## bcc Fe (Im-3m), Ag substituting for Fe, 1 in 32
r2SCAN meta-GGA results
lattice constant a: 2.877 Å
mean distance from the doped site to its 8 nearest neighbours: 2.576 Å
change in volume per atom: 1.412 %

## FeNiB2 (Amm2), (010) surface, 4.3 Å film
RPBE results
work function: 4.3 eV

## Mo$_{2}$W$_{2}$Ge$_{3}$Si$_{5}$ (Pm), Ge$_\text{Mo}^{0}$ (next to 3 Ge and 7 Si), 24-atom cell, from the pure elements
DFT (PBEsol) results
defect formation energy: 5.1 eV

## Fe2CoNi (P4/mmm), (110) surface, 8.1 Å film
AM05 results
remark: doubtful: the cells may differ in a second way, such as a distortion that only some of them made, so their differences needn't come from the stated change
net moment: 2.0 μB/atom

## ferroelectric NbLiO$_{3}$, Li$_\text{i}^{0}$, 40-atom cell
AM05 results
theoretical widest gap near the Fermi level: 2.931 eV
theoretical gap between filled and empty levels: 0.000 eV
experiment: undoped NbLiO3 (trigonal, R3c): band gap = 4.2 eV (single crystal)

## Al2MnCu (P4/mmm), (110) surface, 7.9 Å film
PET-OMat-S (machine-learned potential) results
surface energy: 1.5 J/m2

## VNbBiTaLi$_{4}$O$_{12}$ (R3)
DFT (PBEsol) results
transverse speed of sound in a polycrystal: 3.251 km/s
elastic Debye temperature: 492.6 K

## NiCu$_{3}$ (Pm$\bar{3}$m), (1 1 1) surface plane, 6.1 Å film
r2SCAN+rVV10 results
work function: 5.0 eV

## W$_{3}$NbS$_{7}$Se (P3m1), Va$_\text{S}^{0}$ (site 7 of 7), 36-atom cell
r2SCAN meta-GGA results
remark: doubtful: the average over energy may be far from the value at the Fermi level itself, and can even change the other way
density of states within about 0.4 eV of the Fermi level: 0.172 states/eV per atom

## CaNa$_{4}$CS (P$\bar{6}$m2), Va$_\text{Ca}^{0}$, 28-atom cell
DFT (PBEsol) results
mean outward shift of the defect site's first shell of neighbours: 0.187 Å
largest shift of a host atom: 0.650 Å

## Ga$_{2}$Te$_{3}$ (Cc), (0 1 0) surface plane, 14.2 Å film
DFT-LDA results
ionization energy: 5.1 eV

## CdMg$_{5}$O$_{6}$ (C2/m), (1 0 0) surface plane, 9.2 Å film
DFT (PBE) results
surface energy: 2.2 J/m2

## TiAl$_{2}$MgO$_{6}$ (P$\bar{3}$m1), Va$_\text{Mg}^{0}$, 40-atom cell
r2SCAN meta-GGA results
mean outward shift of the defect site's first shell of neighbours: 0.164 Å
largest shift of a host atom: 0.166 Å

## clinopyroxene MgGeO3 (C2/c), (001) surface, 5.1 Å film
DFT (PBEsol) results
electron affinity: 3.6 eV

## YScF6 (Fm-3m), Ti substituting for Y, 1 in 4
r2SCAN meta-GGA results
substitution energy: 3.4 eV

## Ag$_{2}$O$_{3}$ (Fdd2), (0 1 0) surface plane, 12.9 Å film
PBE+D4 results
ionization energy: 6.6 eV